Computed values

Pd9CuSn2 in No. 123 was studied in r²SCAN (remark: metallic, and in good metals electrons carry most of the heat), where its bulk over shear modulus equals 4.25, its longitudinal sound speed equals 4.44 km/s, its transverse sound speed equals 1.88 km/s, its mean sound speed equals 2.12 km/s, its Debye temperature equals 254 K and its minimum lattice thermal conductivity equals 0.74 W/(m K). Within r²SCAN, Li3Pm2TbSe6 in No. 12 is found to have a mean electron mass of 0.44 m_e. NbFeCoIn in No. 216 was studied in r²SCAN, where its nearest neighbours (Co–In) equals 2.68 Å, its nearest neighbours (Fe–In) equals 2.68 Å and its nearest neighbours (Nb–Fe) equals 2.68 Å. CsAgCaBr4 in No. 11 was studied in r2SCAN+rVV10 shifted to the HSE06 gap, where its onset of direct absorption at 1 per μm equals 4.62 eV, its calculated onset above band gap equals 0.21 eV, its onset of direct absorption at 10 per μm equals 5.32 eV, its direct absorption at 589 nm equals 0.00 per μm and its efficiency of an ideal solar cell 0.5 μm thick by direct absorption equals 0.0 %. Within r²SCAN, Ca8In2Ge in No. 12 is found to have an electrons per atom (filled shells, Ge 4p) of 4.3 and a band centre from the Fermi level (filled shells, Ge 4p) of -1.95 eV. Within r2SCAN+rVV10, LaYH2I4 in No. 187 is found to have a field gradient Vzz (La) of 5.74 ×10²¹ V/m², a field gradient's asymmetry (La) of 0.00, a quadrupole coupling size (La) of 28.6 MHz, a highest NQR line (La) of 6.13 MHz, a field gradient Vzz (Y) of 2.66 ×10²¹ V/m² and a field gradient's asymmetry (Y) of 0.00. C5H5NO5S in P212121 was studied in r2SCAN+rVV10 shifted to the HSE06 gap, where its onset of direct absorption at 1 per μm equals 6.38 eV, its calculated onset above band gap equals 0.13 eV, its onset of direct absorption at 10 per μm equals 7.03 eV, its direct absorption at 589 nm equals 0.00 per μm and its efficiency of an ideal solar cell 0.5 μm thick by direct absorption equals 0.0 %. Within HSE, GaSiSe3 in No. 162 is found to have a calculated band gap of 1.58 eV. Within r²SCAN, NaLi5Cl6 in No. 12 is found to have a mean electron mass of 0.47 m_e. CuPt2Te4 in No. 65 was studied in r2SCAN+rVV10, where its electrons per atom (filled shells, Cu 3d) equals 9.8, its band centre from the Fermi level (filled shells, Cu 3d) equals -2.86 eV, its electrons per atom (filled shells, Pt 5d) equals 8.8, its band centre from the Fermi level (filled shells, Pt 5d) equals -4.13 eV, its electrons per atom (filled shells, Te 5s) equals 1.8 and its band centre from the Fermi level (filled shells, Te 5s) equals -12.04 eV. Within r²SCAN, DyMn4Al8 in No. 139 (remark: With all its spins parallel, the crystal lies 23 meV per spin above this order in r2SCAN, which is far less than in the model. So its spins don't follow the model, and none of these values can be relied on) is found to have a mean field temperature without 4f moments of 1040 K, a Curie Weiss temperature without 4f moments of -862 K, a magnon bandwidth of 326 meV and a fastest magnon speed of 110 km/s. Within r2SCAN+rVV10, BaCeBeSe4 in P21/m is found to have a band centre from the Fermi level (filled shells, Se 4p) of -2.71 eV. Within r2SCAN+rVV10, C12H16OSi in No. 4 is found to have an electron density of states mass of 5.1 m_e, an effective density of conduction states at 300 K of 2.9e+20 per cm³, a distance to the next conduction band of 0.06 eV, a hole mass of 13 m_e, a hole density of states mass of 10 m_e and an effective density of valence states at 300 K of 8.5e+20 per cm³. Cu2CdI4 in P-42m was studied in r2SCAN+rVV10, where its mean Bader basin volume (Cu) equals 16.8 Å³, its mean Bader basin volume (Cd) equals 22.6 Å³ and its mean Bader basin volume (I) equals 42.5 Å³. Within r²SCAN, ScRh3P2 in No. 12 is found to have a mean Bader basin volume (Sc) of 10.9 Å³, a mean Bader basin volume (Rh) of 16.0 Å³ and a mean Bader basin volume (P) of 14.6 Å³. Bi2ScO4F in No. 123 was studied in r²SCAN, where its energy above hull equals 64 meV/atom, its cohesive energy equals 4.88 eV/atom, its density equals 7.87 g/cm³ and its formation energy with spin-orbit coupling equals -2.165 eV/atom.